DFT results

r2SCAN meta-GGA predicts that ordered Zr₀.₇₅Ti₀.₂₅Ru [Pmmm] has a maximum ρλ over the transport axes of 18.4 ×10⁻¹⁶ Ω m². r2SCAN meta-GGA predicts that La₂ScIn₃ [P4/mmm] has a maximum ρλ over the transport axes of 38.7 ×10⁻¹⁶ Ω m². r2SCAN meta-GGA predicts that ZrNbMo [I4mm] has a maximum ρλ over the transport axes of 13.7 ×10⁻¹⁶ Ω m². r2SCAN meta-GGA predicts that Sc6AgZn5 [Cmmm] has a maximum ρλ over the transport axes of 16.2 ×10⁻¹⁶ Ω m². r2SCAN meta-GGA predicts that Ni₄Cu₇Zn [P1̄] has a maximum ρλ over the transport axes of 9.94 ×10⁻¹⁶ Ω m². r2SCAN meta-GGA predicts that Ca₂Rh₂Al₃ [C2/m] has a maximum ρλ over the transport axes of 29.4 ×10⁻¹⁶ Ω m². r2SCAN meta-GGA predicts that HfFeP [Pnma] has a maximum ρλ over the transport axes of 38.4 ×10⁻¹⁶ Ω m². r2SCAN meta-GGA predicts that Hf₂ZnGa₃ [Cmmm] has a maximum ρλ over the transport axes of 17.9 ×10⁻¹⁶ Ω m².